First-principles data

PBE+D3(BJ) run on Sn2SSe3 in P-3m1, -1% uniaxial strain along [1-100] finished: CBM effective mass = 0.29 m₀